DFT results

crystal	space group	method	result
ordered Cs0.5Li0.5FeCl4	C2/m	r2SCAN+U+rVV10	electron effective mass for density of states calculations 16 mₑ; effective density of states in the conduction band at room temperature 1.6e+21 cm^-3; E(next same-spin CB) − E(lowest CB) 0.00 eV; hole effective mass mp* 4.2 mₑ; effective hole mass for density of states calculations 4.9 mₑ; VB effective density of states at room temperature 2.8e+20 cm^-3
C2H12Cl2N8O10Sr	P-1	r2SCAN+rVV10	hole effective mass mh* at 22° to the [1−11] axis 46 mₑ